First-principles data

At the DFT-r2SCAN level, Hf2ZrTiO8 (hafnium zirconium titanium oxide) (P-42m) (remark: doubtful) shows a reciprocal of the direction-averaged inverse hole effective mass of 2.354 m_0.
At the DFT-r2SCAN level, intermetallic Pt7Pd (Fm-3m) (pressure: 12 GPa) shows a cell volume per atom of 15 Å³/atom.
At the HSE06+D3(BJ) level, As (arsenic) (R-3m) shows a calculated band gap of 0.0 eV. Experimentally, As (amorphous) has a band gap of 1.18 eV (300 K).
At the DFT-PBEsol level, K3CuS2 (potassium copper sulfide) (I4_1/amd) shows a calculated band gap of 2.1 eV.
According to HSE06+D3, CAtN (R3m) (lattice parameters set to CIN values) has a calculated min. direct gap of 5.103 eV.
According to GAM, Sr2Bi2S7 (strontium bismuth sulfide) (Imma) has a cell volume per atom of 28 Å³/atom.
According to r2SCAN+rVV10, C2H6N4S2 (dithiobiurea) (P2_1/c) has a conduction-band effective mass of 3.37 m_0.
At the BEEF-vdW level, ScCa2TaO6 (scandium calcium tantalum oxide) (Fm-3m) shows a cell volume per atom of 13 Å³/atom.
According to DFT-HSE06, ZrTi2Pt3Si3 (zirconium titanium platinum silicide) (P3m1) ((0001) biaxial strain, ε = +2%) (remark: doubtful: the result may have an error that comes from the set-up or the analysis) has a conduction-band effective mass of 0.75 m_0.
According to DFT-PBEsol, intermetallic Zr2Ir2Al3Ga (Cm) ((010) biaxial strain, ε = +2%) has an electronic density of states near the Fermi level (within about 0.2 eV) of 0.452 states/eV per atom, an E_strained − E_unstrained of 7.699 meV/atom and an avg. in-plane stress (+ = tension) of 3.478 GPa.
According to sX-LDA, AgNCO (Cm) (remark: doubtful: it includes the strain energy of another functional's geometry) has an energy relative to the Cmcm ordering of 34.87 meV/atom.
At the DFT-r2SCAN level, WTi3O8 (tungsten titanium oxide) (Immm) ((001) biaxial strain, ε = -2.4%) (remark: doubtful: the average over energy may be far from the value at the Fermi level itself, and can even change the other way) shows an electronic density of states near the Fermi level (within about 0.4 eV) of 0.364 states/eV per atom.
At the DFT-r2SCAN level, ordered Sn0.4Ge0.3Si0.3 (Imm2) ((001) biaxial strain, ε = -4.5%) shows a longest Si–X distance (X = first-shell neighbor) of 2.553 angstrom and a strain perpendicular to the (001) plane of 3.804 %.
At the DFT-PBEsol level, intermetallic WCoPt2 (I4/mmm) (spins antiparallel between neighbouring (001) planes) shows a cell length a of 3.765 angstrom, a unit cell dimension c of 7.795 angstrom, a ρ of 19.03 g cm⁻³ and a mean NN distance of 2.662 angstrom.
According to DFT-HSE06, Bi6O8S (R-3) has a calculated min. direct gap of 2.997 eV.
According to DFT-PBEsol, LiScZr2O6 (lithium scandium zirconium oxide) (R3) has a G_VRH of 72.95 GPa, a Young's modulus (Voigt–Reuss–Hill average) of 185.4 GPa, an elastic constant C11 of 247.3 GPa, an elastic constant C12 of 105.7 GPa and an elastic constant C13 of 78.36 GPa.